When a Ni_{Co} (q = 0) center (next to 10 Co and 2 Ni) in tetragonal Co8Ni [No. 139] (Co-rich limit, 27-atom supercell) is calculated with HSE06 (remark: doubtful: it includes the strain energy of another functional's geometry), the E_form is 0.83 eV. When a V_{Se} (q = 0) center (site 2 of 2) in monoclinic Y4CNSe2 [No. 10] (32-atom supercell, elemental reference states) is calculated with r2SCAN+D3(BJ) (remark: doubtful: it includes the strain energy of another functional's geometry), the E_form is 4.59 eV.